Computed values

ωB97M-V//ωB97X-D3(BJ) gives gaseous In(O)Me (name: methyloxoindium) (remark: not checked against measurements) a VIE of 8.66 eV, an IP_ad of 8.40 eV, an electron affinity (adiabatic) of 0.80 eV and a VDE of the anion of 1.77 eV.
PBE0-D3(BJ)//ωB97X-D3(BJ) gives gaseous CoOBr (name: bromooxocobalt) (remark: not checked against measurements; the double hybrid and the other functionals disagree) a VIE of 10.50 eV.
ωB97M-V//ωB97X-D3(BJ) gives gaseous SeMe(vinyl) (name: methyl(vinyl)selenium) (remark: not checked against measurements) a VIE of 8.15 eV and an IP_ad of 8.02 eV.
B2GP-PLYP-D3(BJ)//ωB97X-D3(BJ) predicts that gaseous AsH(NH2) (name: amidohydridoarsenic) (remark: not checked against measurements) has a VIE of 7.54 eV, an IP_ad of 7.34 eV, an E(neutral) − E(anion) with both at the neutral equilibrium geometry of 0.19 eV, an electron affinity (adiabatic) of 0.71 eV and a VDE of the anion of 1.00 eV.
PBE0-D3(BJ)//ωB97X-D3(BJ) predicts that gaseous WO2(NMe2)2 (name: bis(dimethylamido)dioxotungsten) (remark: not checked against measurements) has a VIE of 8.15 eV, an IP_ad of 8.02 eV, an electron affinity (adiabatic) of 0.46 eV and a VDE of the anion of 1.56 eV.
CCSD(T)//ωB97X-D3(BJ) gives gaseous PHBr (name: bromohydridophosphorus) (remark: not checked against measurements) a VIE of 8.97 eV, an IP_ad of 8.89 eV, an E(neutral) − E(anion) with both at the neutral equilibrium geometry of 1.44 eV, an electron affinity (adiabatic) of 1.59 eV and a VDE of the anion of 1.66 eV.
PBE0-D3(BJ)//ωB97X-D3(BJ) predicts that gaseous SnMe(OMe)3 (name: trimethoxo(methyl)tin) (remark: not checked against measurements) has a VIE of 9.33 eV, an IP_ad of 8.79 eV, an electron affinity (adiabatic) of 0.64 eV and a VDE of the anion of 2.18 eV.
ωB97M-V//ωB97X-D3(BJ) gives gaseous Nb(NH2)5 (name: pentaamidoniobium) (remark: not checked against measurements) a VIE of 8.55 eV, an IP_ad of 7.53 eV, an electron affinity (adiabatic) of 0.74 eV and a VDE of the anion of 1.25 eV.
ωB97M-V//ωB97X-D3(BJ) predicts that gaseous SnEtCl2 (name: dichloro(ethyl)tin) (remark: not checked against measurements) has a VIE of 8.58 eV, an IP_ad of 7.66 eV, an E(neutral) − E(anion) with both at the neutral equilibrium geometry of 2.42 eV, an electron affinity (adiabatic) of 3.07 eV and a VDE of the anion of 3.45 eV.
PBE0-D3(BJ)//ωB97X-D3(BJ) predicts that gaseous AlCl2(NEtMe) (name: dichloro(ethylmethylamido)aluminium) has a VIE of 8.61 eV.
ωB97M-V//ωB97X-D3(BJ) gives gaseous Rh(C4H6) (name: (butadiene)rhodium) (remark: not checked against measurements) a VIE of 6.41 eV, an IP_ad of 6.22 eV and an E(neutral) − E(anion) with both at the neutral equilibrium geometry of 0.22 eV.
ωB97M-V//ωB97X-D3(BJ) gives gaseous SiClBr2 (name: dibromochlorosilyl radical) (remark: not checked against measurements) a VIE of 8.75 eV, an E(neutral) − E(anion) with both at the neutral equilibrium geometry of 2.15 eV, an electron affinity (adiabatic) of 3.15 eV and a VDE of the anion of 3.86 eV.
B2GP-PLYP-D3(BJ)//ωB97X-D3(BJ) predicts that gaseous SbH2(OiPr) (name: dihydrido(isopropoxo)antimony) (remark: not checked against measurements) has a VIE of 9.82 eV, an electron affinity (adiabatic) of 0.05 eV and a VDE of the anion of 1.48 eV.
r2SCAN-D4//ωB97X-D3(BJ) gives gaseous AuO (name: gold monoxide) (remark: not checked against measurements) a VIE of 9.96 eV, an IP_ad of 10.00 eV, an E(neutral) − E(anion) with both at the neutral equilibrium geometry of 2.25 eV, an electron affinity (adiabatic) of 2.30 eV and a VDE of the anion of 2.24 eV.
B2GP-PLYP-D3(BJ)//ωB97X-D3(BJ) predicts that gaseous (COF)2 (name: oxalyl fluoride) has a VIE of 12.43 eV, an IP_ad of 12.01 eV and an electron affinity (adiabatic) of 1.45 eV.
r2SCAN-D4//ωB97X-D3(BJ) gives gaseous dmp (name: 3-dimethylaminopropyl radical) (remark: not checked against measurements) a VIE of 7.60 eV, an adiabatic ionization energy (rearranged cation) of 5.13 eV and a VDE of the anion of 0.31 eV.
CCSD(T)//ωB97X-D3(BJ) gives gaseous RhMe3 (name: trimethylrhodium) (remark: not checked against measurements) a VIE of 8.05 eV, an IP_ad of 7.89 eV, an electron affinity (adiabatic) of 0.42 eV and a VDE of the anion of 1.77 eV.
r2SCAN-D4//ωB97X-D3(BJ) predicts that gaseous Si(nPr)F3 (name: trifluoro(propyl)silane) (remark: not checked against measurements) has a VIE of 11.21 eV and an IP_ad of 10.22 eV.
r2SCAN-D4//ωB97X-D3(BJ) predicts that gaseous PbS2 (name: lead disulfide) (remark: not checked against measurements) has a VIE of 9.24 eV, an IP_ad of 9.27 eV, an E(neutral) − E(anion) with both at the neutral equilibrium geometry of 1.26 eV, an electron affinity (adiabatic) of 2.53 eV and a VDE of the anion of 3.16 eV.
CCSD(T)//ωB97X-D3(BJ) predicts that gaseous HfCl(NH2) (name: amidochlorohafnium) (remark: not checked against measurements; the spin-orbit correction may lower a closed shell slightly too much) has a VIE of 7.42 eV, an IP_ad of 7.08 eV, an E(neutral) − E(anion) with both at the neutral equilibrium geometry of 0.52 eV and an electron affinity (adiabatic) of 0.67 eV.
PBE0-D3(BJ)//ωB97X-D3(BJ) predicts that gaseous tBuI (name: tert-butyl iodide) has a VIE of 8.90 eV and an IP_ad of 8.72 eV.
ωB97M-V//ωB97X-D3(BJ) gives gaseous Ga(CH2Ph)Cl2 (name: (benzyl)dichlorogallium) a VIE of 8.80 eV.
PBE0-D3(BJ)//ωB97X-D3(BJ) gives gaseous MoH2F2 (name: difluorodihydridomolybdenum) (remark: not checked against measurements; a ground state's spin is unsure) a VIE of 9.53 eV, an adiabatic ionization energy (rearranged cation) of 9.01 eV, an E(neutral) − E(anion) with both at the neutral equilibrium geometry of 0.93 eV, an electron affinity (adiabatic) of 1.35 eV and a VDE of the anion of 2.19 eV.
PBE0-D3(BJ)//ωB97X-D3(BJ) predicts that gaseous HfCpBr2 (name: dibromo(cyclopentadienyl)hafnium) (remark: not checked against measurements) has a VIE of 6.76 eV, an IP_ad of 6.67 eV and an E(neutral) − E(anion) with both at the neutral equilibrium geometry of 0.62 eV.
PBE0-D3(BJ)//ωB97X-D3(BJ) gives gaseous MoO2(NMe2) (name: (dimethylamido)dioxomolybdenum) (remark: not checked against measurements) a VIE of 8.31 eV, an IP_ad of 7.97 eV, an E(neutral) − E(anion) with both at the neutral equilibrium geometry of 1.24 eV, an electron affinity (adiabatic) of 1.40 eV and a VDE of the anion of 1.44 eV.
PBE0-D3(BJ)//ωB97X-D3(BJ) predicts that gaseous GeCl3(OSiMe3) (name: trichloro(trimethylsiloxy)germane) (remark: not checked against measurements) has a VIE of 10.15 eV, an IP_ad of 9.31 eV, an E(neutral) − E(anion) with both at the neutral equilibrium geometry of 0.28 eV, an electron affinity (adiabatic) of 1.69 eV and a VDE of the anion of 3.43 eV.
B2GP-PLYP-D3(BJ)//ωB97X-D3(BJ) gives gaseous V(CF3)Cl3 (name: trichloro(trifluoromethyl)vanadium) (remark: not checked against measurements) a VIE of 8.87 eV, an IP_ad of 8.74 eV, an E(neutral) − E(anion) with both at the neutral equilibrium geometry of 3.33 eV, an electron affinity (adiabatic) of 3.88 eV and a VDE of the anion of 4.36 eV.
PBE0-D3(BJ)//ωB97X-D3(BJ) gives gaseous PO2F (name: fluorodioxophosphorus) (remark: not checked against measurements) a VIE of 12.90 eV, an IP_ad of 12.60 eV, an E(neutral) − E(anion) with both at the neutral equilibrium geometry of 0.69 eV, an electron affinity (adiabatic) of 2.03 eV and a VDE of the anion of 3.33 eV.
ωB97M-V//ωB97X-D3(BJ) predicts that gaseous PhCOOH (name: benzoic acid) has a VIE of 9.55 eV, an IP_ad of 9.29 eV and an electron affinity (adiabatic) of 0.14 eV.
CCSD(T)//ωB97X-D3(BJ) gives gaseous AlCl(NH2) (name: amidochloroaluminium) (remark: not checked against measurements) a VIE of 8.31 eV, an IP_ad of 7.30 eV, an E(neutral) − E(anion) with both at the neutral equilibrium geometry of 1.31 eV, an electron affinity (adiabatic) of 1.73 eV and a VDE of the anion of 2.18 eV.
B2GP-PLYP-D3(BJ)//ωB97X-D3(BJ) predicts that gaseous Se(NH2) (name: amidoselenium) (remark: not checked against measurements) has a VIE of 8.62 eV, an IP_ad of 8.56 eV, an E(neutral) − E(anion) with both at the neutral equilibrium geometry of 0.80 eV, an electron affinity (adiabatic) of 1.30 eV and a VDE of the anion of 1.58 eV.
ωB97M-V//ωB97X-D3(BJ) gives gaseous GaCl2(dmp) (name: dichloro(3-dimethylaminopropyl)gallium) (remark: not checked against measurements) a VIE of 9.55 eV, an IP_ad of 8.54 eV, an adiabatic electron affinity including structural rearrangement of the anion of 0.12 eV and an E(neutral) − E(anion) at the rearranged anion geometry of 2.34 eV.